With PET-OMAD-S (machine-learned potential), we obtain for rhombohedral AlGaPSb (space group R3m, #160) a bulk modulus of 63 GPa.

With DFT-PBE, we obtain for the orthorhombic TiNbO4 (100) surface (space group Cmmm, #65) (9.9-Å-thick slab) (remark: doubtful: it includes the strain energy of another functional's geometry) a surface energy of 0.76 J/m2.

With PBE+D4, we obtain for the (11-20) surface of CdZnTe2 (space group P3m1) (4.5 Å film) an electron affinity of 2.97 eV.

Calculations on Bi4Se3SCl4 (space group Pm) with MACE-MPA-0+D3(BJ) (machine-learned potential) yield a shear modulus (Hill average) of 10.40 GPa, a Young's modulus (Hill average) of 27.57 GPa, a highest zone-centre vibration of the computed cell of 264.6 cm⁻¹, a Poisson's ratio (Hill average) of 0.326, a longitudinal speed of sound in a polycrystal of 2.532 km/s and a transverse speed of sound in a polycrystal of 1.288 km/s.

Calculations on monoclinic Sn3HfSe3S5 (space group Cm, #8) with PBE+D3(BJ) yield a hole mass (harmonic mean over directions) of 0.438 m_e and an energy of mixing from Sn4Se3S5 and Hf4Se3S5 in the Cm structure of 35.40 meV/atom.

With DFT (LDA), we obtain for an atomically thin sheet of monoclinic Sn3S5Se (space group Cm, #8) (1 ML) (remark: doubtful) an electron affinity of 5.30 eV.

With DFT (LDA), we obtain for a neutral titanium vacancy (VTi) in tausonite (TiSrO3) (40-atom supercell) (remark: doubtful: the moment doesn't fit the electron count, so bands are partly filled on this k-mesh) a net spin moment of the cell of 3.336 μB and a largest spin moment on one atom of 0.353 μB.

Calculations on monoclinic GeSiO4 (space group P2_1, #4) with DFT-PBEsol yield a volume of 14.7 Å³/atom.

Calculations on NbInN2 (space group P4/mmm) with DFT-PBE (remark: doubtful: it includes the strain energy of another functional's geometry) yield an energy of mixing from InN and NbN in the Fm-3m structure of 282.5 meV/atom.

With DFT-PBEsol, we obtain for the tetragonal Cu2ZrSc (110) surface (space group P4/mmm, #123) (9.0-Å-thick slab) a mean distance to the nearest neighbour of 2.640 Å, a distance between the film's outermost nuclei of 7.165 Å and a shortest distance between two atoms of 2.629 Å.

Calculations on a neutral interstitial oxygen atom (O(i)) in willemite-II Si3N4 (space group I-43d, #220) (N-rich limit, 28-atom supercell) with DFT (LDA) (remark: doubtful: it includes the strain energy of another functional's geometry) yield a formation energy of 1.29 eV.

Calculations on the trigonal SnSi3 (11-20) surface (space group P3m1, #156) (12.2 Å thick hydrogen-passivated film) with DFT (r2SCAN) yield a calculated smallest direct gap of 1.567 eV.

Calculations on a neutral interstitial copper atom (Cu(i)) in rock salt SnTe (Te-rich limit, 32-atom supercell) with DFT-PBE yield a formation energy of 1.10 eV.

Calculations on an indium substitutional on germanium (InGe) (site 6 of 8) in triclinic SiGe2N4 (space group P1, #1) (1 in every 8 substituted) with DFT (LDA) yield a net spin moment of the cell of 0.996 μB and a largest spin moment on one atom of 0.190 μB.

With DFT-PBEsol, we obtain for the orthorhombic AuCa3 (010) surface (space group Pnma, #62) (4.9-Å-thick slab) a surface energy of 0.55 J/m2.

With DFT-PBEsol, we obtain for the trigonal RbCsCl2 (10-10) surface (space group P-3m1, #164) (12.0-Å-thick slab) an electron affinity of 1.75 eV.